Computed values

When a (100)-oriented film of CaCO (about 9 Å thick, with Si for the outermost C) is calculated with GGA-PBE, the density of states within about 0.2 eV of the Fermi energy is 0.550 states/eV per atom.
When the (11-20) surface of CdSnAs2 in R-3m (8.0 Å film) is calculated with rSCAN, the density of states within about 0.2 eV of the Fermi energy is 0.437 states/eV per atom.
We ran GGA-PBE on the (100) LaPd2Ge2 surface in I4/mmm (6.6 Å film) and found that its density of states within about 0.2 eV of the Fermi energy is 0.890 states/eV per atom.
When the (100) BaNbMnAs2 surface in I-4m2 (4.0 Å film) is calculated with GGA-PBEsol, the density of states within about 0.2 eV of the Fermi energy is 0.517 states/eV per atom, the degree of spin polarisation around E_F is -70.03 % and the largest atomic spin magnetic moment is 3.020 Bohr magnetons.
We ran GGA-PBE on the (010) surface of TiTaSi4 in Amm2 (3.6 Å film) and found that its density of states within about 0.2 eV of the Fermi energy is 0.993 states/eV per atom.
When α-LaC2 is calculated with r²SCAN, the density of states within about 0.2 eV of the Fermi energy is 0.327 states/eV per atom and the average v_F is 7.547 10⁵ m/s.
We ran PW91 on the (11-20) surface of Si2CGe in P3m1 (5.2 Å film) and found that its density of states within about 0.2 eV of the Fermi energy is 0.479 states/eV per atom.
We ran GGA-PBE on the (100) surface of BaCa5 in C2/m (9.8 Å film) and found that its density of states within about 0.2 eV of the Fermi energy is 1.563 states/eV per atom.
When the (110) fluorite-type CoSi2 surface in Fm-3m (9.4 Å film) is calculated with PW91, the density of states within about 0.2 eV of the Fermi energy is 0.534 states/eV per atom.
We ran LDA on a two-dimensional (2D) nanosheet of HfSTe in C2/m (1 layer) (remark: doubtful) and found that its density of states within about 0.2 eV of the Fermi energy is 0.166 states/eV per atom.
We ran GGA-PBE on the (110) surface of TiWSi4 in F222 (4.0 Å film) and found that its density of states within about 0.2 eV of the Fermi energy is 0.576 states/eV per atom.
When the (101) HfTaO4 surface in P4/mmm (8.6 Å film) is calculated with PW91, the density of states within about 0.2 eV of the Fermi energy is 0.692 states/eV per atom.